First-principles data

orthorhombic Ge₅Si in Imm2, #44, (100) slab, 6.0-Å-thick slab passivated with hydrogen
functional: DFT-HSE06
theoretical band gap: 2.19 eV

R8 Ge, (11-20) slab, 12.5-Å-thick slab passivated with hydrogen
functional: DFT-r2SCAN
ionization energy: 4.52 eV

monoclinic Ti₃Cr₂N₅ in C2/m, #12, (100) slab, 12.8 Å thick
functional: DFT-PBEsol
density of states within about 0.2 eV of the Fermi level: 0.402 states/eV per atom
spin polarisation near the Fermi level: -21.73 %
largest spin moment on one atom: 1.730 μB

orthorhombic CdHg₂Te₃ in Imm2, #44, (010) slab, 13.8 Å thick
functional: DFT-PBEsol
remark: doubtful: the reference from which the result counts may be unsound
surface energy: 0.18 J/m²

CoNiGeSi, (001) film, ~9 Å thick, indexed on the ordered crystal's axes, outermost Co replaced by Ir
functional: DFT-PBE
density of states within about 0.2 eV of the Fermi level: 0.344 states/eV per atom

rutile VO₂ in P4₂/mnm, #136, neutral lithium interstitial (Liᵢ), supercell size: 24 atoms
functional: DFT-r2SCAN
density of states within about 0.4 eV of the Fermi level: 0.402 states/eV per atom
spin polarisation near the Fermi level: 99.61 %
net spin moment of the cell: 9 μB
largest spin moment on one atom: 1.002 μB

monoclinic HfSnGe₂O₈ in Cm, #8
functional: DFT-PBE
theoretical band gap: 2.14 eV

PtPdSi in C2/m, (010) surface, 3.9 Å film
functional: DFT-PBE
remark: doubtful: it includes the strain energy of another functional's geometry
surface energy: 1.32 J/m²